Computed values

r2SCAN meta-GGA gives monoclinic Y2B5 (No. 15) (remark: metallic, and in good metals electrons carry most of the heat) a Pugh's ratio B/G of 1.39, a longitudinal speed of sound of 7.65 km/s, a transverse sound velocity of 4.63 km/s, an average sound velocity of 5.12 km/s, a characteristic Debye temperature Θ of 655 K and an amorphous limit of the lattice thermal conductivity of 1.7 W m⁻¹ K⁻¹.
r2SCAN meta-GGA gives tetragonal Rb3Ta(O2)4 (No. 121) a Pugh's ratio B/G of 2.17, a longitudinal speed of sound of 3.44 km/s, a transverse sound velocity of 1.84 km/s, an average sound velocity of 2.05 km/s, a characteristic Debye temperature Θ of 239 K and an amorphous limit of the lattice thermal conductivity of 0.61 W m⁻¹ K⁻¹.
r2SCAN meta-GGA predicts that rhombohedral Ba6RhAu2S (No. 146) (remark: metallic, and in good metals electrons carry most of the heat) has a Pugh's ratio B/G of 2.80, a longitudinal speed of sound of 2.62 km/s, a transverse sound velocity of 1.29 km/s, an average sound velocity of 1.45 km/s, a characteristic Debye temperature Θ of 125 K and an amorphous limit of the lattice thermal conductivity of 0.24 W m⁻¹ K⁻¹.
r2SCAN meta-GGA predicts that tetragonal Ta5VMn4 (No. 123) (remark: metallic, and in good metals electrons carry most of the heat) has a Pugh's ratio B/G of 2.01, a longitudinal speed of sound of 5.32 km/s, a transverse sound velocity of 2.91 km/s, an average sound velocity of 3.24 km/s, a characteristic Debye temperature Θ of 397 K and an amorphous limit of the lattice thermal conductivity of 1.0 W m⁻¹ K⁻¹.